{"formula": "La-Y-Ag-Zn compound LaYAgZn", "sg": "F4̄3m", "case": "(1 1 0) slab, film thickness 7.7 Å", "xc": "HSE", "remark": "doubtful: it includes the strain energy of another functional's geometry", "surface energy [J/m²]": 0.94}
{"formula": "Fr₂Se (francium selenide)", "sg": "Fm3̄m", "case": "(1 1 0) slab, film thickness 6.0 Å", "xc": "r²SCAN", "surface energy [J/m²]": 0.17}
{"formula": "LaNi4Ge2", "sg": "I4/mcm", "case": "(101) surface, 5.2 Å film", "xc": "r²SCAN", "surface energy [J/m²]": 1.29}
{"formula": "(0 1 0)-oriented Cd₂ZnS₂Te surface", "sg": "Imm2", "case": "film thickness 8.4 Å", "xc": "GGA-PBEsol", "surface energy [J/m²]": 0.37}
{"formula": "Fe2Ga3", "sg": "P-3m1", "case": "(0001) surface, 9.8 Å film", "xc": "HSEsol", "remark": "doubtful: it includes the strain energy of another functional's geometry", "surface energy [J/m²]": 1.85}
{"formula": "barium metastannate (BaSnO₃)", "sg": "C2/c", "case": "(0 1 0) slab, film thickness 10.4 Å", "xc": "mBEEF", "remark": "doubtful: it includes the strain energy of another functional's geometry", "surface energy [J/m²]": 0.87}
{"formula": "(0 0 1)-oriented high-temperature barium metasilicate surface", "case": "film thickness 12.4 Å", "xc": "HSE", "surface energy [J/m²]": 0.43}
{"formula": "Ca₂AgAuAs₂ (calcium silver gold arsenide)", "sg": "P6̄m2", "case": "(112̄0) slab, film thickness 8.8 Å", "xc": "r2SCAN+SOC", "remark": "doubtful: it includes the strain energy of another functional's geometry", "surface energy [J/m²]": 0.88}
{"formula": "Ir-Cu-Zn compound Ir₃CuZn₄", "sg": "I4/mmm", "case": "(1 0 0) slab, film thickness 10.5 Å", "xc": "GGA-PBEsol", "surface energy [J/m²]": 1.89}
{"formula": "Al3PAs2", "sg": "P63mc", "case": "(10-10) surface, 6.9 Å film", "xc": "MACE-MPA-0 (machine-learned potential)", "surface energy [J/m²]": 0.62}
{"formula": "Ru3Ir2Co", "sg": "P-3m1", "case": "(10-10) surface, 6.9 Å film", "xc": "LDA", "remark": "doubtful: it includes the strain energy of another functional's geometry", "surface energy [J/m²]": 3.59}
{"formula": "SrPdTe (strontium palladium telluride)", "sg": "I4₁md", "case": "(1 1 0) slab, film thickness 18.8 Å", "xc": "HSE", "surface energy [J/m²]": 0.50}
{"formula": "scandium sesquitelluride (Sc₂Te₃)", "sg": "R3̄", "case": "(101̄0) slab, film thickness 8.1 Å", "xc": "vdW-DF3-opt1", "remark": "doubtful: it includes the strain energy of another functional's geometry", "surface energy [J/m²]": 0.65}
{"formula": "Fe3Al", "sg": "P63/mmc", "case": "(10-11) surface, 9.0 Å film", "xc": "GGA-PBEsol", "surface energy [J/m²]": 2.68}
{"formula": "Zr2CrN3", "sg": "Immm", "case": "(010) surface, 4.5 Å film", "xc": "GGA-PBEsol", "surface energy [J/m²]": 1.26}
{"formula": "La-Fe-Ag compound La₅FeAg₂", "sg": "Pbam", "case": "(1 0 0) slab, film thickness 9.1 Å", "xc": "r²SCAN", "remark": "doubtful: it includes the strain energy of another functional's geometry", "surface energy [J/m²]": 0.64}
{"formula": "Sc5Ir4In", "sg": "P4/mmm", "case": "(101) surface, 9.2 Å film", "xc": "vdW-DF-cx", "remark": "doubtful: it includes the strain energy of another functional's geometry", "surface energy [J/m²]": 2.42}
{"formula": "(1 0 0)-oriented Sr₄SbTe₂Cl surface", "sg": "I4/mmm", "case": "film thickness 9.8 Å", "xc": "HSE", "surface energy [J/m²]": 0.31}
{"formula": "MnFe2Ni", "sg": "P4mm", "case": "(110) surface, 3.4 Å film", "xc": "r²SCAN", "remark": "doubtful: it includes the strain energy of another functional's geometry", "surface energy [J/m²]": 1.56}
{"formula": "lutetium sesquitelluride (Lu₂Te₃)", "sg": "R3̄", "case": "(112̄0) slab, film thickness 7.3 Å", "xc": "PET-OMAD-S (machine-learned potential)", "surface energy [J/m²]": 0.39}
{"formula": "Sr-Ga compound Sr₂Ga₃", "sg": "Cmcm", "case": "(0 0 1) slab, film thickness 4.3 Å", "xc": "HSE", "remark": "doubtful: it includes the strain energy of another functional's geometry", "surface energy [J/m²]": 0.72}
{"formula": "Co-Ni-Cu compound CoNiCu₂", "sg": "R3̄m", "case": "(112̄0) slab, film thickness 3.7 Å", "xc": "HISS", "remark": "doubtful: it includes the strain energy of another functional's geometry", "surface energy [J/m²]": 1.49}
{"formula": "HgZn₃S₄ (mercury zinc sulfide)", "sg": "P3m1", "case": "(112̄0) slab, film thickness 3.9 Å", "xc": "r²SCAN", "surface energy [J/m²]": 0.32}
{"formula": "(3 1 1)-oriented fluorite calcium difluoride surface", "case": "film thickness 6.5 Å", "xc": "r2SCAN+D4", "surface energy [J/m²]": 1.09, "measured": "CaF2 (Fm-3m): surface energy = 0.45 J/m² (experimental)"}